Simulation summary

With r2SCAN+rVV10, we obtain for the polar Pca2₁ phase of ZrO2 with 6.25 cat.% Ge and 6.25 cat.% Ce (σ = 0, Zr28Ge2Ce2O64 SQS (one configuration), monodomain, direction 1 = longest axis, direction 3 = +P defined from the fluorite structure) (remark: not checked against measurements; uncertain, as one strain is very soft) a piezoelectric constant d33 of -7.4 pm/V, a piezoelectric constant d31 of -0.1 pm/V, a piezoelectric constant d32 of -8.7 pm/V, a piezoelectric constant d15 of -13.0 pm/V and a piezoelectric constant d24 of 27.9 pm/V.
With GGA-PBEsol, we obtain for the band of the bend of OH bonded to In and Si (one mode per cell) at the reacting site after the step O-SiMe3* + InMe3 → O-InMe2* + SiMe4 (earlier: SiMe3(NMe2) binds at O-H and loses NMe2 as HNMe2) on α-cristobalite SiO2(101) with 4.9 single silanols per nm² (1.6 nm² cell) (remark: not checked against measurements; another conformer than in r2SCAN+rVV10; the product may have lower forms; rough, from few k-points) an infrared intensity (per cell, summed over both in-plane directions) of 65 km/mol.
With PBEsol on HSE06 geometries, we obtain for W on Ga's site with added F (charge +2; at the interface; nearest its centre are O at 1.7 Å, F at 1.7 Å and W at 1.7 Å) in a stack of a-Al2O3/a-InGaZnO4 stack (remark: atoms' shifts narrowly missed their lab check; one small model of the interface; includes a wider rearrangement of the stack; atoms move off their sites) an initial-state O 1s binding-energy shift caused by the defect (one atom 1.7 Å from the defect's centre) of 1.25 eV, an initial-state O 1s binding-energy shift caused by the defect (one atom 2.0 Å from the defect's centre) of 0.79 eV, an initial-state O 1s binding-energy shift caused by the defect (one atom 2.5 Å from the defect's centre) of 1.27 eV, an initial-state O 1s binding-energy shift caused by the defect (one atom 2.8 Å from the defect's centre) of 0.45 eV, an initial-state Al 2p binding-energy shift caused by the defect (one atom 2.9 Å from the defect's centre) of 0.52 eV and an initial-state O 1s binding-energy shift caused by the defect (one atom 3.1 Å from the defect's centre) of 0.61 eV.
With r²SCAN, we obtain for a single additional In atom in TaB2 (P6/mmm, #191) (having replaced one B by kick-out, that B pushed off its site) a magnetic moment of In of 0 μB, a relaxation volume of 31.2 Å³, a shortest In-B distance of 2.10 Å and a shortest In-Ta distance of 2.65 Å.
Calculations on a substitutional Os impurity at the Zr site (Os_Zr) in monoclinic ZrO2 (P21/c, #14) (charge +1, spin 3/2, about C1 symmetry, nucleus: O with 1 Os at 1.90 Å and 2 Zr at 2.12 to 2.23 Å, 1.9 Å from the atom with the most spin) with HSE yield an isotropic ¹⁷O hyperfine coupling a of -5.34 MHz, an axial ¹⁷O hyperfine coupling b (A∥ = a + 2b) of 5.48 MHz, a quadrupole coupling eQVzz/h of ¹⁷O of -4.27 MHz, a field-gradient asymmetry η of 0.29, a net spin on the atom (in its Voronoi cell) of 0.188 electrons and a net s spin on the atom (in its PAW sphere) of 0.003 electrons.
Calculations on a substitutional Sb impurity at the N site (Sb_N) in wurtzite AlN (P63mc, #186) (spin state with total moment 0 μB for defect charge 0 and 1 μB for defect charge -1) with HSE (remark: such energies were too low in their lab check) yield a vertical photoionization energy (electron release from charge -1) of 1.34 eV and a vertical emission energy if radiative (hole capture at charge -1) of 4.25 eV.
With r2SCAN ΔSCF, we obtain for an In atom (neighbours O at 2.04, 2.09, 2.17, 2.21 and 2.27 Å; nearest metal Ga at 3.09 Å) in amorphous mixed oxide of indium, gallium and zinc in the atomic proportions 2:3:1 (defect-free, melt-quenched sample 6) (remark: not checked against measurements; a learned potential made the glass) a core-level In 3d binding-energy shift (relative to its element's mean in the defect-free film) of 0.00 eV.
Calculations on the reaction Rh(acac)(cod)* + H* → Rh(cod)* + Hacac* on Rh(100) (Hacac: acetylacetone (enol), acac: acetylacetonate, cod: 1,5-cyclooctadiene) with rev-vdW-DF2 (remark: the saddle is only one stage's, and another may be higher; DFT didn't follow the whole path) yield a Rh-O distance in the transition state (breaking bond) of 2.34 Å, a O-H distance in the transition state (forming bond) of 1.34 Å, a magnitude of the transition state's imaginary frequency (rigid slab) of 1203 cm-1, a net Bader charge on the adsorbate in the transition state of -0.25 e and a zero-point correction to the forward barrier of -0.06 eV.
Calculations on interstitial He (He_i) in Mo3Al (Pm-3n, #223) (most favorable site, He coordination: 3 Mo + 2 Al, reference state: He(g)) with r²SCAN (remark: not checked against measurements) yield a solution energy (without zero-point energy) of 5.09 eV and a solution energy (with zero-point energy) of 5.18 eV.
Calculations on a substitutional Ni impurity at the Sn site (Ni_Sn) in tetragonal rutile SnO2 (most favourable atomic arrangement for each defect charge) with r²SCAN (remark: the spin is unsure; the supercell may bias an open shell's anisotropy; not checked against measurements) yield a lowest principal value of the elastic dipole (positive if it expands the crystal) (charge -1, Fermi level at the valence band top) of -6.6 eV, a middle principal value of the elastic dipole (positive if it expands the crystal) (charge -1, Fermi level at the valence band top) of -5.4 eV and a highest principal value of the elastic dipole (positive if it expands the crystal) (charge -1, Fermi level at the valence band top) of -4.6 eV.
With r2SCAN-D4/SMD//B3LYP-D4, we obtain for H3PO4-assisted hydrolysis of the Si–N bond in the silicon nitride cluster model Si(NH2)3-N(SiH3)2 in aqueous solution (3 additional explicit water molecules, 1 M etchant, associative mechanism) (remark: this method missed its lab check; in ωB97M-V/SMD it lies below a neighboring minimum, so is no barrier from that side) a Gibbs energy of the fifth transition state relative to the separated reactants (H transfer, 25 °C) of -60.5 kJ/mol.
With ωB97M-V//ωB97X-D3(BJ), we obtain for the vapor-phase conversion of B(CH3)3 and Zn(C2H5)2 into B(CH2CH3)(CH3)2 and Zn(C2H5)(CH3) by exchange of ligands (remark: not checked against measurements) a Gibbs energy of reaction at 100 °C and 1 bar of -16.9 kJ/mol, a Gibbs energy of reaction at 200 °C and 1 bar of -18.2 kJ/mol, a Gibbs energy of reaction at 300 °C and 1 bar of -19.5 kJ/mol and a Gibbs energy of reaction at 400 °C and 1 bar of -21.0 kJ/mol.